Formula  Space group  Case  Method  Calculated energy band gap [eV]
monoclinic Hf₂PtS₂Se₄  Cm  +2% uniaxial strain along [001]  HSE06+D3(BJ)  1.51
triclinic HfO₁₆Ti₇  P1  +1% uniaxial strain along [001]  GW (G0W0@r²SCAN)  3.90
Cu2MgCl4  Ama2  -  HSE06  2.93
Cu5AgP  P4/mmm  -  PBEsol  0.00
trigonal AuNiPd₂Sn₂  P3m1  -  PBEsol+DMFT  0.00
monoclinic Pd₅Si₂  C2/c  at 8 GPa  r²SCAN-L  0.00
orthorhombic Mg₂Pb₃S₂Se₃  Imm2  +0.75% uniaxial strain along [100]  LDA  0.79
tetragonal GaIn₂N₄Sc  I4̄m2  -  HSE06  1.28
tetragonal Pt₆SbZn  P4/mmm  -  HSE06  0.00
cubic Bi₂Ge₂O₇  Fd3̄m  on the lattice of Bi2Sn2O7  LDA  1.42
tetragonal InMg₄Pt₃  P4/mmm  -  HSE06  0.00
Ag2AlGaSe4  I-4  +0.8% biaxial strain in the (001) plane  HSE06@PBE  1.77
trigonal Au₂Ca₃Cd₂Sb₄  P3̄m1  -  SG4  0.00
PbHgSe2  P4/mmm  -  TASK  0.00
HP3-silicon disulfide  -  at 1.5 GPa  DD-PBE0  4.39
rhombohedral Hg₃STe₃Zn  R3m  +1.8% shear strain between [11-20] and [0001]  r²SCAN  0.35
monoclinic LaNa₂S₄Y  P2/m  on the lattice of Na2LaYSe4  TPSSh  3.38
trigonal AuGa₂PdZr₂  P3̄m1  P-3m1 order with 38% unlike pairs  PBEsol  0.00
monoclinic AuCaGeNaS₄  C2  -4.5% biaxial strain in the (010) plane  HSE06  2.54
WTa3Se8  P-6m2  -  rev-vdW-DF2  0.00
monoclinic C₇H₈S  P2₁  at 6 GPa  DD-r²SCANH  5.53
hexagonal Al₆MnSn₂  P6̄2m  -  PBEsol+DMFT  0.00
SrPtI6  R-3m  -  HSE06+D3  1.09
orthorhombic Ge₆NbV₂  C222  -2.25% biaxial strain in the (010) plane, other dimensions held  r²SCAN  0.00